{"compound": "antifluorite Li2O", "system": "+2.4% (001) biaxial strain", "method": "r2SCAN+D3(BJ)", "remark": "doubtful", "lowest optical-branch frequency at the BZ center (negative for an imaginary mode) [cm^-1]": 448.4}
{"compound": "rhombohedral Si2TaV", "space_group": "R-3m", "method": "PBEsol", "formation energy per atom [eV atom⁻¹]": -0.1}